Calculated properties

Calculations on an ultrathin sheet of Ga$_6$TeSe$_2$S$_3$ with r2SCAN (remark: doubtful: the cell and its end members may not have kept one structure) yield an energy of mixing from Ga2TeS and Ga2SeS as such sheets of -3.251 meV/atom.